Calculated properties

| crystal | case | method | remark | standard Gibbs energy change at 25 °C [kJ mol⁻¹] |
|---|---|---|---|---|
| aqueous conversion of [Zr(C6H5O3)(OH)3(H2O)] (distorted octahedral, singlet, ligand bound by 1 carbonyl O and 1 phenolic O) to [Zr(C6H5O3)(OH)3] (trigonal bipyramidal, singlet, ligand bound by 1 carbonyl O and 1 phenolic O) | balanced by liquid water; ligand, in any protonation state: maltolate | PBE0-D3(BJ)/SMD//B3LYP-D4 with no outer waters | not checked against measurements | 7.4 |
| the aqueous conversion of [Co(C2H3O2)2(H2O)4]⁺ (octahedral, singlet, ligand bound by 2 carboxyl O) to [Co(C2H3O2)(C2H4O2)(OH)(H2O)3]⁺ (octahedral, quintet, ligand bound by 2 carboxyl O, protonated at carboxyl O) | balanced by liquid water; ligand, in any protonation state: acetate | PBE0-D3(BJ)/SMD//B3LYP-D4 with no outer waters | not checked against measurements | 7.1 |
| aqueous conversion of [Ce(C2H3O2)2(OH)(H2O)3] (square antiprismatic, doublet, ligand bound by 4 carboxyl O) to [Ce(C2H3O2)2(OH)(H2O)3] (pentagonal bipyramidal, doublet, ligand bound by 3 carboxyl O) | ligand, in any protonation state: acetate | ωB97M-V/SMD//B3LYP-D4 with 12 explicit outer waters and a learned potential's vibrations | not checked against measurements; unsure by about 10 kJ/mol | 2.0 |
| the aqueous conversion of [In(C5H7O2)2(H2O)2]⁺ (octahedral, singlet, ligand bound by 4 carbonyl O) to [In(C5H7O2)2(H2O)3]⁺ (capped trigonal prismatic, singlet, ligand bound by 4 carbonyl O) | balanced by liquid water; ligand, in any protonation state: acetylacetonate | PBE0-D3(BJ)/SMD//B3LYP-D4 with no outer waters | not checked against measurements | 25.4 |